Calculated properties

HSEsol gives Sr4Nb2O9 in P2_1/c, no. 14 a volume per atom of 14.0 Å³/atom.
r2SCAN+U predicts that Bi5CoFe4O15 in P1, no. 1 has a volume per atom of 13.5 Å³/atom.
DFT-r2SCAN predicts that Lu3Fe7Co2 in R-3m, no. 166 has a formation enthalpy of -0.10 eV/atom.
DFT-r2SCAN gives Cu4Zn3Ga2 in R-3m, no. 166 a mass density of 7.99 g/cc, an energy relative to the most stable decomposition products of 23 meV atom⁻¹, a cohesive energy of 2.95 eV/atom and a DOS at the Fermi level of 0.25 per eV per atom.